r²SCAN predicts that Sr₅Ag [P4/mmm] ((100) in-plane biaxial strain of +2%, no out-of-plane cell relaxation) has a calculated energy band gap of 0.00 eV.